First-principles data

We ran PBEsol on phosphorus at the Σ5 (210)[001] symmetric tilt grain boundary in fcc iridium (one solute atom per 0.83 nm²) (remark: only its sign in r2SCAN was checked against measurements; the fracture surfaces are metastable) and found that its effect of solute on work of separation, per solute atom, Rice-Wang (positive = cohesion-enhancing, negative = embrittling), ground-state solute site on either fracture surface is -1.80 eV.

We ran RPBE on Sc impurity at the Σ7 (21-30)[0001] symmetric tilt grain boundary in hexagonal close-packed Ru (one solute atom per 0.61 nm²) (remark: only its sign in r2SCAN was checked against measurements; the host has moments that may be an artifact) and found that its effect of solute on work of separation, per solute atom, Rice-Wang (positive = cohesion-enhancing, negative = embrittling), ground-state solute site on either fracture surface is -0.17 eV.

We ran RPBE on fcc Cu Σ9 (221)[1-10] symmetrical tilt grain boundary with H impurity (one solute atom per 0.77 nm²) (remark: only its sign in r2SCAN was checked against measurements) and found that its effect of solute on work of separation, per solute atom, Rice-Wang (positive = cohesion-enhancing, negative = embrittling), ground-state solute site on either fracture surface is -0.53 eV.

When H at the Σ5 symmetric tilt grain boundary with [001] tilt axis and (210) GB plane in bcc Mo (one solute atom per 0.89 nm²) is calculated with r2SCAN (remark: only its sign was checked against measurements), the Rice-Wang change in cleavage work per impurity atom (negative when embrittling), impurity left in place on cleavage is -0.56 eV and the segregation-induced change in ideal work of fracture per unit area, solute staying at its as-cleaved site is -0.10 J m⁻².

When silicon impurity at the CSL Σ3 (111)[1-10] symmetric tilt boundary in face-centred cubic rhodium (one solute atom per 0.75 nm²) is calculated with RPBE (remark: only its sign in r2SCAN was checked against measurements), the effect of solute on work of separation, per solute atom, Rice-Wang (positive = cohesion-enhancing, negative = embrittling), ground-state solute site on either fracture surface is -0.43 eV.